First-principles data

With rev-vdW-DF2, we obtain for the reaction Ru(CH2CHCH2)2(cod)(g) + 14 NH3(g) → Ru(s) + 14 HCN(g) + 25 H2(g) (cod: 1,5-cyclooctadiene) (remark: this method missed its lab check, putting depositions too far uphill) an electronic energy change of the reaction, ΔE of 30.35 eV, a Gibbs reaction energy at 200 °C, all gases at 1 bar each of 8.93 eV, a Gibbs reaction energy at 300 °C, all gases at 1 bar each of 5.66 eV and a Gibbs reaction energy at 400 °C, all gases at 1 bar each of 2.33 eV.
With optB88-vdW//rev-vdW-DF2, we obtain for the reaction Mo(N(CH3)2)4(g) + 16/3 O3(g) → Mo(s) + 8 CO2(g) + 12 H2(g) + 2 N2(g) (remark: this method missed its lab check, putting depositions too far uphill) an electronic energy change of the reaction, ΔE of -36.20 eV, a Gibbs reaction energy at 200 °C, all gases at 1 bar each of -47.73 eV, a Gibbs reaction energy at 300 °C, all gases at 1 bar each of -49.68 eV and a Gibbs reaction energy at 400 °C, all gases at 1 bar each of -51.65 eV.
With rev-vdW-DF2, we obtain for the reaction Rh(CH2CHCH2)3(g) + 3/4 CH3OH(g) → Rh(s) + 3 CH3CHCH2(g) + 3/4 CO(g) (remark: this method missed its lab check, putting depositions too far uphill) an electronic energy change of the reaction, ΔE of -0.76 eV, a Gibbs reaction energy at 200 °C, all gases at 1 bar each of -2.62 eV, a Gibbs reaction energy at 300 °C, all gases at 1 bar each of -2.99 eV and a Gibbs reaction energy at 400 °C, all gases at 1 bar each of -3.34 eV.